Calculated properties

Bi4CsHf2NaTa32 (space group P4mm)
functional: r2SCAN+rVV10
mean atomic volume: 20.3 A^3/atom

Cr2O7Ti2 (space group P-1)
functional: r2SCAN+U
bulk modulus K: 209 GPa

Ba3CsGe4N9Sc12 (space group P4/nmm)
functional: r²SCAN
bulk modulus K: 49 GPa

CsTe2Y (space group R-3m)
functional: r²SCAN
bulk modulus K: 29 GPa